Computed values

* TaV3Cu2 [P-1]: GGA-PBEsol atomic volume 13 Å³/atom
* NiAgBr6 [C2/m]: optB88-vdW heat of formation -0.7 eV/atom
* Mn2RuGa [P4/mmm], fixed Mn2FeGa cell: MS-B86bl density of states N(E) averaged over approximately EF ± 0.2 eV 0.710 states/eV per atom, average vF 3.183 10⁵ m/s, spin polarisation of the electronic states near the Fermi level 18.89 %, highest spin magnetic moment among all atomic sites 3.053 Bohr magnetons
* Ir3Ni2 [R-3m]: r²SCAN (remark: doubtful: two programs disagree under PBEsol) magnetic moment 0.3 μB/atom